Computed values

Cd2TlSbTe4 in #166 by HSE -> theoretical band gap 0.99 eV
Be3ZrS4 in P3m1 by r²SCAN -> mean atomic volume 15.4 Å^3/atom
VCaP2Se6 in #2 by r²SCAN+rVV10 -> mean atomic volume 24.7 Å^3/atom
FeTc2O8 in C2/m by r²SCAN+rVV10 -> mean atomic volume 14.2 Å^3/atom
Ca2FeH6 (calcium iron hydride) in #225 by HSE -> theoretical band gap 3.91 eV
CrMnLiF6 in #102 by HSE -> theoretical band gap 4.76 eV
Gd2SbAs in R-3m by r²SCAN+rVV10 -> mean atomic volume 27.6 Å^3/atom
FeNaO3 in #26 by HSE -> theoretical Eg^dir 2.66 eV, density ρ 3.42 g/cm^3, signed distance to the hull of all other phases (positive above) 348 meV per atom
tetragonal cesium azide by HSE -> theoretical band gap 5.49 eV
KRbS in #62 by HSEsol -> theoretical Eg^dir 3.29 eV, density ρ 2.76 g/cm^3, signed distance to the hull of all other phases (positive above) 0 meV per atom
Rb2Na3IO6 in C2/m by r²SCAN+rVV10 -> magnetization M 0.00 Bohr magnetons per atom
AuPd2Sc in #59 by r²SCAN -> bulk modulus B0 152 GPa
PdFe3C in #221 by r²SCAN -> mean atomic volume 11.6 Å^3/atom
BaPbF6 in R-3 by r²SCAN+rVV10 -> magnetization M 0.00 Bohr magnetons per atom
Be4MoV in #186 by r²SCAN -> formation energy -0.30 eV per atom
CdLa2Te4 in #122 by r²SCAN+rVV10 -> mean atomic volume 32.0 Å^3/atom
AcNaTeF2 in #166 by HSE -> magnetization M 0.00 Bohr magnetons per atom
Zn2MgLa in #225 by r²SCAN -> density ρ 5.54 g/cm^3, signed distance to the hull of all other phases (positive above) -19 meV per atom, E_coh 2.49 eV per atom, Fermi-level density of states 0.39 per eV per atom
WVCrO6 in #102, transition: Néel by r²SCAN+U fit to orders, Monte Carlo -> T_N (fit to magnetic configurations) 90 K
Ti3FeKO8 in #8 by r²SCAN+U -> mean atomic volume 11.8 Å^3/atom
LaNaAsH in #187 by GGA-PBE -> mean atomic volume 19.5 Å^3/atom
TaTlO3 in #46 by r²SCAN -> mean atomic volume 15.1 Å^3/atom
Na3TaS4 (sodium tetrathiotantalate) in #161 by GGA-PBE -> mean atomic volume 23.9 Å^3/atom
Sb4H3Cl9 in #6 by r²SCAN+D4 -> minimum optical phonon frequency at q = 0 18 cm^-1, wavenumber of the highest vibrational mode at the Brillouin zone center with TO–LO splitting 1925 cm^-1